DFT results

* Sc4Sb2PS (P2/m), neutral Sc vacancy (next to 2 P, 1 S and 3 Sb), 32-atom cell, from the pure elements: DFT-r2SCAN E_f 3.35 eV
* Mg14InBi (P4/mmm), neutral Bi-on-Mg antisite (site 3 of 5), 32-atom cell, from the pure elements: DFT-PBEsol E_f 0.13 eV
* MgSc2MoO6 (R3), neutral Sc-on-Mo antisite defect, pure-element reservoirs, 40-atom supercell: r²SCAN+rVV10 (remark: doubtful: it includes the strain energy of another functional's geometry) E_f -5.59 eV
* strontium nitride hydride (R-3m), neutral Cu in an interstitial position, pure-element reservoirs, 28-atom supercell: DFT-HSE06 E_f 2.77 eV
* In5Sn (R32), neutral Sn vacancy, 24-atom cell, Sn-rich: DFT-r2SCAN E_f 0.08 eV
* BaSr2Ca4 (P3m1), neutral Ba-site vacancy, pure-element reservoirs, 28-atom supercell: DFT-PBEsol E_f 0.96 eV
* Sb4Se3 (R-3m), neutral O in an interstitial position, supercell size: 28 atoms, chemical potential limit: Se-rich: r²SCAN+D4 (remark: doubtful: it includes the strain energy of another functional's geometry) E_f -1.01 eV
* Zn6S2SeTe3 (Cm), neutral Zn-site vacancy (site 6 of 6), pure-element reservoirs, 36-atom supercell: MACE-MPA-0 (machine-learned potential) E_f 1.71 eV
* MgHgZnS3 (P3m1), neutral native Zn interstitial, pure-element reservoirs, 48-atom supercell: r²SCAN+D3(BJ) E_f 1.22 eV
* Ca4Te3Se (Pm-3m), neutral Te-site vacancy, pure-element reservoirs, 32-atom supercell: DFT-r2SCAN E_f 4.49 eV
* FrNiBr3 (P63/mmc), neutral Br-site vacancy, pure-element reservoirs, 30-atom supercell: DFT-HSE06 (remark: doubtful: it includes the strain energy of another functional's geometry) E_f 2.31 eV
* Y4Cu2ZnGa (R-3m), neutral Y-site vacancy (next to 4 Cu, 3 Ga and 1 Zn), pure-element reservoirs, 32-atom supercell: PET-OMat-S (machine-learned potential) E_f 2.05 eV
* TiCoPdGa (I-4m2), neutral Co-on-Pd antisite defect, pure-element reservoirs, 32-atom supercell: DFT-r2SCAN E_f 0.43 eV
* InAl2PSb2 (P3m1), neutral Al-on-P antisite defect, pure-element reservoirs, 54-atom supercell: MS1 (remark: doubtful: it includes the strain energy of another functional's geometry) E_f 1.92 eV
* Cu2PdSiTe4 (I-42m), neutral Si vacancy, 32-atom cell, from the pure elements: vdW-DF-cx (remark: doubtful: it includes the strain energy of another functional's geometry) E_f 1.16 eV
* Sc2PbZrO6 (Pmn21), neutral Zr-site vacancy, pure-element reservoirs, 40-atom supercell: DFT-HSE06 E_f 11.10 eV
* thallium(I) metaphosphate (P21/c), neutral O-site vacancy (site 3 of 3), pure-element reservoirs, 40-atom supercell: DFT-r2SCAN E_f 3.84 eV
* TiCu4ZnAl2 (P4/mmm), neutral Cu vacancy, 32-atom cell, from the pure elements: r²SCAN+D3(BJ)-ATM (remark: doubtful: it includes the strain energy of another functional's geometry) E_f 0.95 eV
* Cr2Ir (Fd-3m), neutral Cr-site vacancy, supercell size: 24 atoms, chemical potential limit: Ir-rich: r²SCAN-L (remark: doubtful: it includes the strain energy of another functional's geometry) E_f 0.78 eV
* Sc4RuAg (P4/mmm), neutral Sc-site vacancy (next to 4 Ag and 9 Sc), pure-element reservoirs, 24-atom supercell: DFT-r2SCAN E_f 1.40 eV
* Pd5Al2 (P-1), neutral Al-site vacancy, supercell size: 28 atoms, chemical potential limit: Al-rich: vdW-DF3-opt1 (remark: doubtful: it includes the strain energy of another functional's geometry) E_f 3.17 eV
* ScIrAu2 (P4/mmm), neutral H interstitial, 32-atom cell, from the pure elements: DFT-PBEsol E_f 0.72 eV
* Na10SrSn12 (I-43m), neutral H in an interstitial position, pure-element reservoirs, 46-atom supercell: DFT-HSE06 (remark: doubtful: it includes the strain energy of another functional's geometry) E_f 0.95 eV
* TaIrO4 (C2/m), neutral Ta-site vacancy, pure-element reservoirs, 48-atom supercell: DFT-r2SCAN (remark: doubtful) E_f 10.16 eV
* Pd2NiZn (P4/mmm), neutral Ni-site vacancy, pure-element reservoirs, 32-atom supercell: DFT-r2SCAN (remark: doubtful) E_f 0.05 eV
* Y2Sc3In3N8 (Cmm2), neutral N-site vacancy (next to 1 In, 3 Sc and 2 Y), pure-element reservoirs, 32-atom supercell: DFT-HSE06 (remark: doubtful: it includes the strain energy of another functional's geometry) E_f 3.65 eV
* Cd5B3O9Cl (Cm), neutral B-site vacancy (site 1 of 2), pure-element reservoirs, 36-atom supercell: rev-vdW-DF2 (remark: doubtful: it includes the strain energy of another functional's geometry) E_f 9.58 eV
* Cu4Zn8Sn (C2/m), neutral Cu-on-Zn antisite defect (10-fold site), pure-element reservoirs, 26-atom supercell: BEEF-vdW (remark: doubtful: it includes the strain energy of another functional's geometry) E_f -0.15 eV
* MgCuIn4 (I4/mcm), neutral Cu-site vacancy, pure-element reservoirs, 24-atom supercell: r²SCAN+SOC E_f 0.51 eV
* Fe3GaSn2 (P6/mmm), neutral Ga vacancy, 36-atom cell, from the pure elements: DFT-r2SCAN E_f 2.54 eV
* Nb2Pt3S8Se2 (P-3m1), neutral Pt-site vacancy (next to 6 Se), pure-element reservoirs, 45-atom supercell: optB88-vdW (remark: doubtful: it includes the strain energy of another functional's geometry) E_f 2.73 eV
* CaY2Ag6 (P6/mmm), neutral Y-on-Ag antisite, 27-atom cell, from the pure elements: OFR2 (remark: doubtful: it includes the strain energy of another functional's geometry) E_f 0.82 eV